First-principles data

Compound, Case, Theory, Remark, Result
RuAl(110) with 1.0 F per nm² on its terrace, "etch step *RuF3 + *F → RuF4(g) (the Ru is an adatom, and takes F from the terrace), 1.00 nm² cell", rev-vdW-DF2//r2SCAN+rVV10, not checked against measurements; its electronic state is in doubt; r2SCAN+rVV10's magnetism here may be an artefact; the open-shell product is less sure, reaction energy (to the separated products) 5.72 eV; desorption energy of the gaseous product 4.72 eV; desorption energy of the gaseous product (from its lowest adsorbed form found) 5.17 eV
amorphous phase of In-Ga-Zn-O with 2:1:3 cation stoichiometry, "Zn atom (bonded to 4 O; 3.46 Å from the defect) at interstitial H (charge +1; as a hydroxyl; nearest metals Zn at 2.2 Å, Zn at 2.4 Å, Zn at 2.4 Å, Zn at 2.5 Å and Zn at 3.2 Å)", r²SCAN, such values missed their lab check; a learned potential made the glass; includes a lasting rearrangement of the glass, quadrupole coupling C_Q of ⁶⁷Zn -14.2 MHz; field-gradient asymmetry η 0.62
pristine (111) facet of Ir, "ordered monolayer of the thiol C12H23F3S (R-SH → RS* + ½ H2, R = 12,12,12-trifluorododecyl), 3.14 molecules per nm², 1 per cell", optB88-vdW on rev-vdW-DF2 geometries, this kind of calculation missed its lab check; such changes were mostly too negative; noisy by about 0.05 eV, change in work function on coating -0.64 eV
amorphous In-Ga-Zn oxide (In:Ga:Zn = 2:3:1), "O atom (neighbours Ga at 1.94 Å (which has 3 O), Zn at 1.99 Å (4 O), In at 2.12 Å (5 O), In at 2.38 Å (4 O); 2.15 Å from the defect) at an O vacancy holding one H (charge -1; as H on metal; the missing O was bonded to 2 In and 1 Ga; nearest metals In at 1.6 Å, Ga at 2.4 Å, In at 2.4 Å, Ga at 2.8 Å and Zn at 3.1 Å)", LAK on r2SCAN geometries, "such values missed their lab check; a learned potential made the glass; metals trap two of the electrons, and in HSE06 such forms are almost never as stable as charge +1", quadrupole coupling C_Q of ¹⁷O -2.38 MHz; field-gradient asymmetry η 0.40
Ga2O3 (amorphous), "O atom (bonded to 3 Ga; 2.95 Å from the defect) at an O vacancy holding one H (charge +1; as H on metal; the missing O was bonded to 3 Ga; nearest metals Ga at 1.7 Å, Ga at 2.1 Å, Ga at 2.3 Å, Ga at 3.3 Å and Ga at 3.3 Å)", LAK on r2SCAN geometries, such values missed their lab check; a learned potential made the glass, quadrupole coupling C_Q of ¹⁷O 5.66 MHz
reaction TaCp(CO)3* → TaCp(CO)2* + CO* on N-terminated ε-TaN(10-11), -, harmonic transition-state theory on r2SCAN+rVV10//rev-vdW-DF2, the same calculation in rev-vdW-DF2 missed its lab check on barriers; a pose with a barely broken bond is lower; the saddle has no imaginary mode on a rigid slab; an earlier saddle may be higher, "log10 of the backward rate constant in s⁻¹ (300 °C, per site at unit coverages) 7.2"
gaseous SnCl3(NEtMe), name: trichloro(ethylmethylamido)tin, binary-encounter-Bethe (BEB) theory on G0W0 levels//ωB97X-D3(BJ), not checked against measurements, total electron-impact ionization cross section at 70 eV 24.5 Å²; total electron-impact ionization cross section at 100 eV 23.5 Å²; total electron-impact ionization cross section at 200 eV 18.3 Å²; total electron-impact ionization cross section at 500 eV 10.5 Å²; total electron-impact ionization cross section at 1000 eV 6.30 Å²
InSb (F-43m) with S on 1.56% of the Sb sites (2.3×10²⁰ cm⁻³), "periodic array of neutral dopants, at the undoped r2SCAN+rVV10 lattice, no spin-orbit coupling", LAK on r2SCAN geometries, the same calculation in HSE06 missed its lab check; the band is ill-defined at some k-points; the Fermi level is uncertain; the sampled k-points may miss some valleys, Fermi level above the valence band edge 1.085 eV; rise of the absorption edge 0.785 eV
"tetragonal (P42/nmc) HfO2 with La on 12.5% of the cation sites and compensating vacancies on 3.12% of the O sites, with the dopants filling adjacent cation planes in turn, normal to the polar phase's a axis", "stress-free, Hf28La4O62 cell", r2SCAN+rVV10, "not checked against measurements; the tetragonal cell is distorted, and is tetragonal only on average", mean optical permittivity 4.69
reaction Al(CH3CH(CH2)CH3)2* → Al(CH3CH(CH2)CH3)* + CH3CH(CH2)CH3* on Al-terminated Ni2Al3(10-11), -, rev-vdW-DF2, this method missed its lab check; the saddle has no imaginary mode on a rigid slab, activation barrier from the adsorbed reactant 0.12 eV
aqueous-phase silicon–nitrogen bond hydrolysis assisted by H3PO4 in silicon nitride modeled as the Si(NH2)(OH)2-NHSiH3 cluster, "3 further explicit waters, etchant at 1 mol/L, associative path", LC-ωPBE-D3(BJ)/SMD//B3LYP-D4, this method missed its lab check; the change with temperature is unreliable; another of the molecules may react from a side branch more easily; ωB97M-V's Si-N barriers are far below those from measured etch rates, "log10 of the Eyring rate per bond in s⁻¹ (80 °C, 1 mol/L of etchant) 7.6; log10 of the Eyring rate per bond in s⁻¹ (160 °C, 1 mol/L of etchant) 7.6"
a-InGaZnO4 with 6.9 surface OH sites per nm², "band of the bend of OH bonded to Ga (mixed with the bend of OH bonded to two Zn; the higher in wavenumber of 2 such; one mode per cell) at the reacting site after the step O-HfCl3* + H2O → O-HfCl2(OH)* + HCl (earlier: HfCl4 binds at O-H and loses Cl as HCl), 1.2 nm² cell", r2SCAN+rVV10, "such values missed their lab check in r2SCAN+rVV10; one small patch, and a learned potential made the glass; other bonds also changed, which the equation doesn't show; the product may have lower forms", harmonic wavenumber 979 cm-1; harmonic wavenumber with D in place of H 730 cm-1